DFT results

When NbC (space group Fm-3m) (in tension along [111], other stresses relaxed) is calculated with DFT (r2SCAN), the transverse strain ε_[1-10] under an applied tensile strain of 1% is -0.3 %, the transverse strain ε_[1-10] under an applied tensile strain of 2.5% is -0.6 %, the transverse strain ε_[1-10] under an applied tensile strain of 5% is -1.1 %, the transverse strain ε_[1-10] under an applied tensile strain of 7.5% is -1.7 % and the transverse strain ε_[1-10] under an applied tensile strain of 10% is -2.1 %.